Simulation summary

- Tl3ScF6 (space group Fm-3m): DFT-r2SCAN ΔEf -2.82 eV atom⁻¹
- Ba2Au4In2Al (space group I4/mmm): DFT-r2SCAN avg. Bader vol. (Ba) 25.7 Å^3, avg. Bader vol. (Au) 30.7 Å^3, avg. Bader vol. (In) 25.1 Å^3, avg. Bader vol. (Al) 9.6 Å^3
- C12H12Cl2N2O3 (space group P-1): r2SCAN+rVV10 shifted to the HSE06 gap refractive index extrapolated to infinite wavelength 1.85, high-frequency dielectric constant ε∞ 3.41, RI at 589 nm 1.98, Δn(λ → ∞) 0.668, birefringence at 589 nm 0.928, optical absorption edge at 1 μm⁻¹ (direct transitions only) 3.08 eV
- Ba4Fe3MoO12 (space group P4/mmm): r2SCAN+U effective mass of electrons in the (001) plane 2.2 mₑ, electron mass parallel to the c-axis 0.42 mₑ
- Sc8P3Te4Se (space group R-3m): DFT-r2SCAN absorption cross section per unit volume of a small sphere in water from 400 to 700 nm 13 μm²/μm³, absorption cross section per unit volume of a small sphere in water from 700 to 1350 nm 10 μm²/μm³
- SbSe2 (space group P-3m1): r2SCAN+rVV10 CIELAB lightness L* 64, redness (a*) -3, CIELAB yellow-blue coordinate b* -8, C* value in CIELAB color space 9
- V2CuZn (space group Pmma): DFT-r2SCAN (remark: metallic, and in good metals electrons carry most of the heat) bulk modulus divided by modulus of rigidity 2.67, longitudinal speed of sound 5.71 km/s, transverse elastic wave velocity vt 2.85 km/s, Debye velocity 3.20 km/s, Debye characteristic temperature 406 K, minimal lattice thermal conductivity (k_min) 1.2 W m-1 K-1
- NiSr2SbN (space group P4/mmm): DFT-r2SCAN avg. Bader vol. (Sr) 19.1 Å^3, avg. Bader vol. (Ni) 19.0 Å^3, avg. Bader vol. (Sb) 41.6 Å^3, avg. Bader vol. (N) 15.8 Å^3
- C5H9N3S (space group P-1): r2SCAN+rVV10 shifted to the HSE06 gap refractive index extrapolated to infinite wavelength 1.89, high-frequency dielectric constant ε∞ 3.57, RI at 589 nm 2.00, Δn(λ → ∞) 0.740, birefringence at 589 nm 0.954, optical absorption edge at 1 μm⁻¹ (direct transitions only) 3.62 eV
- Ga3VO7 (space group R3m): DFT-r2SCAN bulk modulus B 153 GPa
- Zr6CI14 (space group Cmce): r2SCAN+rVV10 me* (DOS) 0.89 mₑ, electron effective density of states (Nc) at 300 K 2.1e+19 per cm³, energy of the next conduction band above the lowest one 0.08 eV, effective hole mass 2.5 mₑ, mh* (DOS) 2.5 mₑ, hole effective density of states (Nv) at 300 K 1e+20 per cm³
- Ti8MgO16 (space group P1): r2SCAN+U effective hole mass along a direction 8 degrees from the crystallographic b axis 2.1 mₑ, valence-band hole effective mass at an angle of 19° to c 8.2 mₑ, hole effective mass mh* at 19° from the (100) normal 19 mₑ
- Ba2PtIn3 (space group Cm): DFT-r2SCAN elastic modulus c11 46.9 GPa, elastic modulus c12 31.9 GPa, elastic modulus c13 23.1 GPa, elastic modulus c22 80.3 GPa, elastic modulus c23 33.3 GPa, elastic modulus c33 69.5 GPa
- Co2MoTi3 (space group P4/mmm): DFT-r2SCAN ΔEf -0.27 eV atom⁻¹
- Ba3Pd2Ag2Zn4 (space group P-3m1): DFT-r2SCAN worst-axis ρ0λ 43.6 ×10⁻¹⁶ Ω m²
- MgZrRuIr (space group F-43m): DFT-r2SCAN (remark: metallic, and in good metals electrons carry most of the heat) bulk modulus divided by modulus of rigidity 2.20, longitudinal speed of sound 5.21 km/s, transverse elastic wave velocity vt 2.77 km/s, Debye velocity 3.10 km/s, Debye characteristic temperature 365 K, minimal lattice thermal conductivity (k_min) 0.94 W m-1 K-1